{"formula": "PrRu2P2(100) slab", "sg": "#139", "case": "8.1-Å-thick slab", "xc": "BEEF-vdW", "spin polarisation near the Fermi level [%]": 68.11, "largest spin moment on one atom [μB]": 2.073}
{"formula": "Hf2WAl3", "sg": "#166", "xc": "PBEsol", "elastic constant C33 [GPa]": 286.4, "elastic constant C44 [GPa]": 110.3, "Poisson's ratio (Hill average)": 0.233, "longitudinal speed of sound in a polycrystal [km/s]": 5.312, "transverse speed of sound in a polycrystal [km/s]": 3.135, "elastic Debye temperature [K]": 400.6}
{"formula": "Ba2SrTi3O9", "sg": "#35", "case": "neutral missing O atom (v_O) (site 2 of 4), calculated in a cell of 30 atoms", "xc": "PBEsol", "remark": "doubtful: the moment doesn't fit the electron count, so bands are partly filled on this k-mesh", "net spin moment of the cell [μB]": 1.198, "largest spin moment on one atom [μB]": 0.086}
{"formula": "Hf2TiCrN4", "sg": "#119", "xc": "r2SCAN", "lattice constant a [Å]": 4.411, "lattice constant c [Å]": 8.738}
{"formula": "4H-SnS2", "sg": "P63mc", "case": "Cr substituting for Sn, 1 in 8", "xc": "rVV10", "remark": "doubtful: the cell isn't fully relaxed", "substitution energy [eV]": -0.03}
{"formula": "Cd3Zn3TeS3Se2", "sg": "Cm", "case": "neutral S vacancy (site 3 of 3), 36-atom cell", "xc": "LDA", "computed widest gap near the Fermi level [eV]": 1.048, "computed gap between filled and empty levels [eV]": 1.048}
{"formula": "Pb4Sn2S3Te3", "sg": "#156", "case": "Ga incorporated on the Sn sublattice (Ga_Sn) (next to 3 S and 3 Te), on 1 of 6 sublattice sites", "xc": "r2SCAN", "remark": "doubtful: the moment doesn't fit the electron count, so bands are partly filled on this k-mesh", "net spin moment of the cell [μB]": 0.555, "largest spin moment on one atom [μB]": 0.060}
{"formula": "magnesium boron nitride (Mg3BN3)", "sg": "#123", "case": "(110) face, 8.7-Å-thick slab", "xc": "BLYP", "ionization energy [eV]": 3.57}
{"formula": "LaThPt4Si4", "sg": "C2/m", "case": "As substituting for Si (site 2 of 2), 1 in 12", "xc": "MS-PBEl", "density of states within about 0.4 eV of the Fermi level [states/eV per atom]": 0.389}
{"formula": "NbRu2Al", "sg": "#225", "case": "Cu incorporated on the Al sublattice (Cu_Al), on 1 of 8 sublattice sites", "xc": "r2SCAN", "lattice constant a [Å]": 6.146, "mean distance from the doped site to its 8 nearest neighbours [Å]": 2.691, "change in volume per atom [%]": -0.380}
{"formula": "Hf3TiCr2Si4", "sg": "Amm2", "xc": "HSE06", "computed band gap [eV]": 0.00}
{"formula": "V6CrOs4Ru", "sg": "Imm2", "xc": "r2SCAN", "bulk modulus [GPa]": 295}
{"formula": "vanadium (V)", "sg": "#223", "case": "(001) face, 8.9-Å-thick slab", "xc": "HSE06", "density of states within about 0.2 eV of the Fermi level [states/eV per atom]": 0.850}
{"formula": "SnZnS2", "sg": "#186", "case": "two-dimensional crystal, 1L", "xc": "rVV10", "electron effective mass [electron masses]": 0.81}
{"formula": "Ti4Fe3RuAl8", "sg": "P-43m", "xc": "SCAN", "remark": "doubtful: it includes the strain energy of another functional's geometry", "energy of mixing from TiRuAl2 and TiFeAl2 in the F-43m structure [meV/atom]": 1.133}
{"formula": "ScClI2", "sg": "#12", "case": "S incorporated on the I sublattice (S_I), 6.25% S doping", "xc": "vdW-DF-cx", "computed widest gap near the Fermi level [eV]": 1.817, "computed gap between filled and empty levels [eV]": 0.000}
{"formula": "Cd2SnBr6", "sg": "#12", "case": "two-dimensional crystal, 1L", "xc": "SOGGA", "computed smallest direct gap [eV]": 2.787}
{"formula": "YSc4N5", "sg": "C2/m", "case": "(100) surface, 9.3 Å film", "xc": "r2SCAN", "mean distance to the nearest neighbour [Å]": 2.103, "distance between the film's outermost nuclei [Å]": 7.898, "shortest distance between two atoms [Å]": 2.017}
{"formula": "Fe4PdNi7(001) slab", "sg": "#2", "case": "18.4-Å-thick slab", "xc": "PET-OMat-S (machine-learned potential)", "surface energy [J/m²]": 2.16}
{"formula": "lanthanum orthoantimonate (LaSbO4)", "sg": "#88", "xc": "r2SCAN", "computed band gap [eV]": 3.40}
{"formula": "Ga3AlAs2Sb2", "sg": "#1", "case": "Ge incorporated on the Ga sublattice (Ge_Ga) (site 2 of 3), on 1 of 12 sublattice sites", "xc": "r2SCAN", "substitution energy [eV]": 1.25}
{"formula": "La3Pd2Si2N3(100) slab", "sg": "#139", "case": "7.7-Å-thick slab", "xc": "PET-OMAD-S (machine-learned potential)", "surface energy [J/m²]": 0.99}
{"formula": "indium vanadate (InVO4)", "sg": "#30", "case": "neutral missing vanadium atom (Va_V), calculated in a cell of 24 atoms", "xc": "r2SCAN", "net spin moment of the cell [μB]": 5, "largest spin moment on one atom [μB]": 0.793}
{"formula": "Cs2OsCl5Br", "sg": "#107", "xc": "PBEsol", "density of states within about 0.2 eV of the Fermi level [states/eV per atom]": 0.699, "spin polarisation near the Fermi level [%]": -99.96, "shear modulus (Hill average) [GPa]": 6.27, "Young's modulus (Hill average) [GPa]": 15.95, "elastic constant C11 [GPa]": 21.67, "elastic constant C12 [GPa]": 5.92}